First-principles data

[r²SCAN] Fe5 Mn1 Pt2 (space group P-4m2, No. 115): shear modulus = 87 GPa, elastic modulus = 225 GPa
[r²SCAN] Bi1 Pt2 Y5 (space group I4/mcm, No. 140): shear modulus = 24 GPa, elastic modulus = 64 GPa
[r²SCAN] Cr1 Rh4 (space group R-3m, No. 166): shear modulus = 145 GPa, elastic modulus = 362 GPa
[r²SCAN] B3 Cr5 (space group I4/mcm, No. 140): shear modulus = 216 GPa, elastic modulus = 527 GPa